First-principles data

Within DFT-PBEsol, triclinic Al1 In2 Mg1 Sr2 (#1) is found to have a cell volume per atom of 28.0 Å3/atom.
tetragonal Br1 Cs2 I1 Na2 O1 (#107) was studied in evGW0@PBEsol, where its computed minimum vertical band gap equals 3.204 eV.
orthorhombic C4 Ta1 Ti2 W1 (#25) was studied in LAK, where its density of electronic states g(E) within roughly 0.2 eV on either side of the Fermi level equals 0.611 states/eV per atom.
tetragonal Al3 Ga1 In4 Sb8 (#119) was studied in DFT-PBEsol, where its compression modulus equals 48 GPa.
trigonal Ca1 Cl6 Cs1 La1 (#149) was studied in DFT-PBEsol, where its ΔEf equals -2.38 eV/atom.
Within Stillinger-Weber (force field), Zn6S3Se2Te (P3m1) (-0.75% biaxial strain in the (0001) plane) (remark: without LO-TO splitting) is found to have a highest optical phonon frequency at Γ of 452 cm^-1.
Within DFT (r2SCAN), cubic Ba2 O6 Ta1 Zr1 (#225) (lattice parameters set to Ba₂TiTaO₆ values) is found to have a density of electronic states g(E) within roughly 0.2 eV on either side of the Fermi level of 0.179 states/eV per atom.
TaIrRhNi (Pmmm) (on the lattice of HfIrRhNi) was studied in DFT (r2SCAN), where its density of electronic states g(E) within roughly 0.2 eV on either side of the Fermi level equals 0.418 states/eV per atom, its average Fermi velocity equals 3.981 10⁵ m/s, its electron spin polarization in an energy window around EF equals -40.69 %, its max. atomic spin moment ms equals 0.473 μ_B, its free-carrier plasma energy averaged over all directions equals 3.971 eV and its ρ0λ averaged over transport directions equals 17.02 10⁻¹⁶ Ω m².